[HSE06 hybrid DFT] O vacancy in the near-interface region of crystalline monoclinic ZrO2(001) on amorphous SiO2, d = 0.6 Å from interface 2 into a-SiO2, first shell 1 Si / 1 Zr (remark: one site in one model; a metastable level; not converged with the cell's size; this method missed its lab check): +2/+1 transition energy with respect to the valence-band top of monoclinic ZrO2 = 4.21 eV, (+2/+1) CTL below the CBM of m-ZrO2 = 1.00 eV, thermodynamic transition level ε(+2/+1) relative to the valence band maximum of amorphous SiO2 = 4.83 eV, energy from the +2/+1 transition level up to the amorphous SiO2 CBM = 2.64 eV